Q: What does r²SCAN give for CdS (P63mc) (wurtzite structure, in tension along [0001], other stresses relaxed)?
A: The volume change (at 15% tensile strain) is 6.9 %, the volume change (at 16.9% tensile strain) is 8.6 %, the volume change (at 17.5% tensile strain) is 9.3 %, the volume change (at 18.1% tensile strain) is 10.1 %, the volume change (at 18.8% tensile strain) is 11.0 % and the volume change (at 20% tensile strain) is 13.3 %.